DFT results

PBEsol gives cadmium(II) fluoride (CdF₂) (space group Pnma) (remark: doubtful) a hole mass (harmonic mean over directions) of 5.234 m_e.

LAK predicts that UCaBa₂O₆ (space group Fm3̄m) (remark: doubtful) has a hole mass (harmonic mean over directions) of 1.763 m_e.